{"compound": "Hf7SiO16", "space_group": "F-43m", "method": "r2SCAN", "remark": "without LO-TO splitting", "highest-frequency Γ mode without LO–TO splitting [1/cm]": 801}
{"compound": "In2SeS2", "space_group": "P-3m1", "method": "r²SCAN+rVV10", "ΔE_f [eV atom⁻¹]": -0.70}
{"compound": "Cs3InAs2", "space_group": "P21/c", "method": "r²SCAN+rVV10", "modulus of elasticity in shear [GPa]": 5, "Young's modulus [GPa]": 14}
{"compound": "calcite-type aluminum orthoborate", "system": "temperature: 300", "method": "r2SCAN", "lattice thermal conductivity along the c axis at 300 K (BTE, r2SCAN) [W/m·K]": 43.07}
{"compound": "phosphorus oxynitride (PON)", "space_group": "R32", "lab value": "PON (cristobalite-type, I-42d): bulk modulus 83 GPa (298 K, nonhydrostatic compression, Birch-Murnaghan fit spanning a subtle transition at 12-20 GPa, synchrotron X-ray diffraction)", "method": "r2SCAN", "bulk modulus B [GPa]": 100}
{"compound": "NaGaTe2", "space_group": "Pna21", "method": "r2SCAN", "bulk modulus B [GPa]": 20}
{"compound": "NaNbO2", "space_group": "P-6m2", "method": "r2SCAN", "ΔE_f [eV atom⁻¹]": -2.45}
{"compound": "Sc2MgB2O2", "space_group": "R-3m", "method": "r2SCAN", "ΔE_f [eV atom⁻¹]": -2.15}